Formula; Symmetry; Case; experimental value; Functional; Remark; Result
tau-MnAl; -; -; -; r²SCAN; -; magnetic moment 0.00 μB/atom
antiperovskite Y3AlC; -; -; -; r²SCAN; -; formation energy from the elements -0.53 eV/atom
chromium vanadium oxide (CrVO3); R-3; -; -; r2SCAN+U; -; formation energy from the elements -2.44 eV/atom
tantalum niobium oxide (TaNbO4); C2/m; -; -; the RPA on a reaction (on r2SCAN's orbitals, with some energies from r2SCAN); from its rivals; average discharge voltage to a 0.05 V cutoff vs. Li metal (RPA) 0.99 V
mercury phosphide (HgP); C2/m; -; -; r²SCAN; -; atomic volume 24.8 Å³ per atom
monoclinic NbTe2; C2/m; -; -; rev-vdW-DF2; -; formation energy from the elements -0.46 eV/atom
Ni(NO3)2·2H2O; P2_1/c; -; -; r2SCAN+U+rVV10; the magnetic order is undecided; "highest magnetic moment on any atom 1.72 Bohr magnetons; saturation magnetic polarisation J_s 0.172 T; ferromagnetic stabilization energy relative to the lowest competing magnetic order 0.0 meV per magnetic atom"
Y-Ru-In compound Y3RuIn; Pm-3m; -; -; r²SCAN; -; formation energy from the elements -0.25 eV/atom
yttrium palladium boride (YPd2B); P6_222; (21-30) face; -; r²SCAN; -; surface energy 1.76 J/m2
Fe-Co compound Fe3Co; P4/mmm; (110) face; -; r²SCAN; -; WF 4.91 eV
Ba2PI; R-3m; -; -; HSE; -; calculated energy gap 1.98 eV
rubidium magnesium iodide (RbMgI3); P6_3/mmc; -; -; HSE; -; calculated E_g (direct) 3.94 eV
strontium platinum hydride (Sr2PtH6); Cmce; -; -; r²SCAN; -; bulk modulus 47 GPa
low-pressure Mg3BN3; -; -; -; diffusion Monte Carlo on cohesion (with LDA's fixed nodes); -; DMC cohesive energy 4.652 eV/atom
Ti2AuN MAX phase; -; -; -; r²SCAN; -; bulk modulus 190 GPa
magnesium zinc telluride (Mg3ZnTe4); P-43m; -; -; r2SCAN+rVV10; -; "shear modulus 15 GPa; Young's modulus of elasticity 40 GPa"
Co-Ni-Sn compound CoNi2Sn4; C2/m; -; -; r²SCAN; -; "theoretical density 8.76 g/cm³; formation energy ΔE_cp relative to the most competing phases 47 meV per atom; cohesion energy 3.94 eV/atom; density of states at the Fermi level 0.50 per eV per atom"
copper zinc aluminum telluride (CuZn2AlTe4); I-42m; -; -; r2SCAN+rVV10; -; bulk modulus 55 GPa
titanium nickel boride (TiNiB3); Cmcm; -; -; r2SCAN+DMFT at 600 K with a fixed double counting, paramagnetic; -; "E_g (DMFT, paramagnetic) 0.0 eV; m*/m_band (DMFT) 1.19; Sommerfeld parameter γ per f.u. in dynamical mean-field theory (DMFT) 7.3 mJ/(mol K²); largest DMFT instantaneous local moment m_inst along the spin quantisation axis 1.54 Bohr magnetons; max. long-lived local moment m_z (DMFT, PM phase) 0.10 Bohr magnetons"
zinc-blende BeTe; -; -; smallest direct gap = 4.1 eV (zinc blende, 300 K, optical reflection); HSE; -; calculated E_g (direct) 4.48 eV
α-As2Te3; C2/m; -; formation enthalpy = -9 kcal/mol (298 K); r2SCAN+D4; -; formation energy from the elements 0.00 eV/atom
barium dysprosium nickel oxide (BaDy2NiO5); Immm; -; -; derived from the RPA on the spins' coupling (on r2SCAN+U's orbitals); -; RPA stabilization energy of the lowest antiferro- or ferrimagnetic order over FM 57 meV per magnetic atom
barium zinc antimonide (Ba2ZnSb2); Ibam; -; -; HSEsol; -; calculated energy gap 0.73 eV
Ag2HgGeSe2S2; C2; -; -; r²SCAN; -; atomic volume 24.6 Å³ per atom